Crystal & Space group & Method & Direction-averaged hole mass m$_{h}$ (harmonic mean) [m_0] \\
\hline
CdPb3Se3Te & R3m & DFT-r2SCAN & 0.644 \\